crystal; space group; method; a-axis lattice constant [angstrom]; cell parameter along the b axis [angstrom]; c lattice constant [angstrom]; mass per unit volume [g/cc]; nearest-neighbor distance averaged over all atoms [angstrom]; smallest interatomic separation [angstrom]; expt.
CdTe; Pmmn; r²SCAN; 4.630; 14.33; 6.908; 5.216; 2.822; 2.809; CdTe (cubic, F-43m): density = 5.87 g/cm³ (300 K)